Simulation summary

Ta$_2$NbN$_3$ in #155, -0.8% biaxial strain parallel to (10-10); DFT (r2SCAN); lowest zone-center optical phonon frequency (negative if imaginary): 220.8 cm^-1
Pt$_2$NBr in #115; MACE-MPA-0 (machine-learned potential) (remark: doubtful: it relaxed to a cell whose proportions differ from the given one's by over 8%); lowest zone-center optical phonon frequency (negative if imaginary): 53.95 cm^-1
CoAl$_3$ in #221, uniaxially strained by +3% along [111], zero transverse strain; MEAM (force field); lowest zone-center optical phonon frequency (negative if imaginary): 162.6 cm^-1
WCrO6 in P4/mmm; PET-OMat-S (machine-learned potential); lowest zone-center optical phonon frequency (negative if imaginary): -276.7 cm^-1
ordered Sn$_{0.5}$Ge$_{0.5}$O in #129, +3% biaxial strain parallel to (001); rev-vdW-DF2; lowest zone-center optical phonon frequency (negative if imaginary): -123.6 cm^-1
ScAlO$_3$ in #161, under 2.5 GPa pressure; DFT (PBEsol); lowest zone-center optical phonon frequency (negative if imaginary): 238.7 cm^-1
ordered PbHf$_{0.5}$Ti$_{0.5}$O$_3$ in #99; MACE-MPA-0+D3(BJ) (machine-learned potential); lowest zone-center optical phonon frequency (negative if imaginary): 19.74 cm^-1
Nb$_2$W$_2$CN in #99; PET-OMat-S (machine-learned potential); lowest zone-center optical phonon frequency (negative if imaginary): 117.5 cm^-1
ZnO in F-43m, -1.5% biaxial strain in the (111) plane; DFT (PBE); lowest zone-center optical phonon frequency (negative if imaginary): 372.4 cm^-1
hexagonal La$_2$O$_3$ in #164, -4.5% biaxial strain parallel to (11-20), zero out-of-plane strain; DFT (PBEsol); lowest zone-center optical phonon frequency (negative if imaginary): 118.8 cm^-1; ⟨ε$_∞$⟩: 5.038; long-wavelength refractive index n$_∞$ averaged over polarisation directions: 2.245; vs observed: unstrained La2O3 (P-3m1): electronic permittivity 4 (from refractive index squared), refractive index 2.03 (at 589 nm, only one index listed)
Ba2TiPbO6 in Fm-3m; DFT-LDA; lowest zone-center optical phonon frequency (negative if imaginary): -42.64 cm^-1
GeSSe in #156, fixed SnSSe cell; PBE+D3(BJ); lowest zone-center optical phonon frequency (negative if imaginary): 126.2 cm^-1
AlN; SevenNet-l3i5 (machine-learned potential); lowest zone-center optical phonon frequency (negative if imaginary): 237.3 cm^-1
InP, +1.2% biaxial strain parallel to (001); GFN1-xTB (tight binding); lowest zone-center optical phonon frequency (negative if imaginary): 326.5 cm^-1
TiSnS$_4$ in #164, -1.6% biaxial strain parallel to (0001); SevenNet-0+D3(BJ) (machine-learned potential); lowest zone-center optical phonon frequency (negative if imaginary): 33.99 cm^-1
NaAgTe in #129; PET-OMAD-S (machine-learned potential); lowest zone-center optical phonon frequency (negative if imaginary): 27.62 cm^-1